Computed values

ferroelectric orthorhombic hafnia, oxygen–silicon complex (O_i–Si_Hf), charge +1, spin 1/2, about C1 symmetry, nucleus: O with 1 O at 1.31 Å, 1 Si at 1.81 Å and 1 Hf at 2.87 Å, part of the defect and with the most spin by PBEsol on HSE06 geometries (remark: the electron may be partly the host's own) => isotropic ¹⁷O hyperfine coupling a -27.1 MHz, axial ¹⁷O hyperfine coupling b (A∥ = a + 2b) -80.2 MHz, quadrupole coupling eQVzz/h of ¹⁷O 11.5 MHz, net spin on the atom (in its Voronoi cell) 0.451 electrons